Computed values

Task: estimate the PBEsol result for IrCo3Ge4 in C2/m, No. 12.
Answer: Debye characteristic temperature from elastic data 389.0 K

Q: What does PBEsol give for CrPt7 in I4/mmm (-3% uniaxial strain along [001]) (remark: doubtful)?
A: The E_strain is 8.986 meV per atom.

Q: What does HSE06 give for MnRaTeO6 in P312, No. 149 (at 2 GPa)?
A: The calculated band-gap energy is 3.76 eV.

Q: What does r2SCAN give for SnBi4Te4 in C2/m, No. 12 (keeping the Y4SnTe4 lattice)?
A: The mean nearest-neighbour distance is 3.038 Å and the average Bi-site bond length (6 nearest neighbors) is 3.135 Å.

Task: estimate the r2SCAN result for Mn2MgSeTe2 in Immm, No. 71 (remark: not the ground state).
Answer: magnetic moment 1.67 μB per atom

Q: What does vdW-DF3-opt2 give for SnTa2S4Se2 in P3m1, No. 156?
A: The near-Fermi-level density of states (DOS, window half-width ≈ 0.2 eV) is 0.778 states/eV per atom.

Task: estimate the HSE06 result for Co2ZrHfB6 in C2/m, No. 12 (keeping the HfTiCo2B6 lattice).
Answer: calculated band-gap energy 0.00 eV

Q: What does r2SCAN give for Pt3Au7 in Amm2 (remark: doubtful: it includes the strain energy of another functional's geometry)?
A: The formation energy from the elements is 0.04 eV per atom.